formula & symmetry & system & lab value & functional & result \\
\hline
KCN & Pmmn & - & KCN (NaCl type, Fm-3m): bulk modulus 14.3 GPa & LDA & bulk modulus B 22 GPa \\
NiAs-type barium oxide & P6$_{3}$/mmc & - & BaO (phase not stated): electron mass 0.86 m_e (500 to 700 K, polaron, Hall mobility) & MS0 & CBM effective mass 0.56 m0 \\
Fe$_{2}$Ni$_{5}$Pd$_{5}$ & Pmm2 & Pmm2 atomic arrangement with 38% mixed pairs & - & r2SCAN & net spin moment 1.0 Bohr magnetons per atom \\
LiBi & P6$_{3}$/mmc & - & - & TPSS & enthalpy of formation -0.2 eV/atom \\
KSnBi & P6$_{3}$mc & - & - & LDA & Hill-averaged shear modulus G$_{H}$ 13.98 GPa; Hill-averaged Young's modulus 35.03 GPa; elastic stiffness c11 48.12 GPa; elastic stiffness c12 18.48 GPa; elastic stiffness c13 14.28 GPa; elastic stiffness c33 29.71 GPa \\
Mo$_{3}$Rh$_{4}$Co & Cmm2 & - & - & MACE-MPA-0 (machine-learned potential) & enthalpy of formation 0.0 eV/atom \\
Ti$_{5}$Ir$_{3}$Ga$_{2}$ & P3m1 & - & - & PET-OMat-S (machine-learned potential) & elastic stiffness c44 58.71 GPa; Poisson's ratio (Voigt–Reuss–Hill average) 0.313; speed of sound (longitudinal, polycrystalline) 4.744 km s⁻¹; isotropic aggregate V$_{S}$ 2.477 km s⁻¹; Debye temperature (elastic) 328.7 K \\
ordered Ti$_{0.25}$Zr$_{0.75}$S$_{0.25}$Se$_{1.75}$ & P3m1 & +2.4% isotropic strain within the (0001) plane & - & HSE06+D3 & computed band gap E$_{g}$ 0.9 eV \\